When TaCrN₂ in Cm is calculated with DFT (r2SCAN) (remark: not the ground state; doubtful: it includes the strain energy of another functional's geometry), the energy of formation is -0.65 eV per atom. When Ag2In2SnSb in P-4m2 is calculated with MACE-MPA-0 (machine-learned potential), the energy of formation is 0.00 eV per atom.